{"formula": "an O vacancy near the interface of Al2O3 on In-terminated InAs(001)", "case": "0.2 Å into the InAs from interface 2, the lower cation-terminated (001) face of InAs against Al2O3, at a site bonded to 1 Al + 2 In", "xc": "HISS", "remark": "one site in one model; one charge is only metastable; includes a wider rearrangement of the stack; not converged with the cell's size; an unsure charge correction; the same calculation in HSE06 missed its lab check", "thermodynamic charge-state transition energy (+2/0) from the valence band top of InAs [eV]": 1.59}
{"formula": "an As vacancy near the interface of HfO2 on In-terminated InAs(001)", "case": "1.9 Å into the InAs from interface 1, the upper cation-terminated (001) face of InAs against HfO2, at a site bonded to 4 In", "xc": "HSE", "remark": "one site in one model; one charge is only metastable; not converged with the cell's size; this method missed its lab check", "thermodynamic charge-state transition energy (+1/0) from the valence band top of InAs [eV]": 0.80, "CTL (+1/0) depth below the InAs CBM [eV]": -0.56, "thermodynamic charge-state transition energy (+1/0) measured from the valence band top of amorphous HfO2 [eV]": 3.28, "(+1/0) charge transition level below the CBM of amorphous HfO2 [eV]": 2.27}